rVV10 gives Re3S4SeTe in Cm an E_form of -0.3 eV atom⁻¹. MS0 predicts that FrRb2Ag3Bi2 in R-3m has an E_form of -0.3 eV atom⁻¹. DFT-PBEsol gives Cs5F4I in C2/m an E_form of -2.4 eV atom⁻¹. DFT-PBEsol predicts that ordered Sc0.25In0.25Al0.5N in R3m has an E_form of -1.1 eV atom⁻¹. DFT-PBEsol gives Ga5PN3Sb in R3m an E_form of -0.2 eV atom⁻¹. r2SCAN+rVV10 predicts that TaNb2Sb3 in Imm2 has an E_form of -0.2 eV atom⁻¹. PET-MAD-S 1.6 (machine-learned potential) predicts that Li3H2F in P-3m1 has an E_form of -1.4 eV atom⁻¹. DFT-HSE06 predicts that IrRh in I41/amd (remark: doubtful: it includes the strain energy of another functional's geometry) has an E_form of 0.0 eV atom⁻¹. vdW-DF2 gives Sr2PdAlGa2 in P-6m2 an E_form of -0.6 eV atom⁻¹. DFT-HSE06 gives AgAuSn in F-43m an E_form of -0.1 eV atom⁻¹. LAK predicts that Y4Zr3TaAs4 in C2/m (remark: doubtful: it includes the strain energy of another functional's geometry) has an E_form of -0.9 eV atom⁻¹. DFT-HSE06 predicts that Ga4NP2Sb in Pmm2 has an E_form of -0.2 eV atom⁻¹.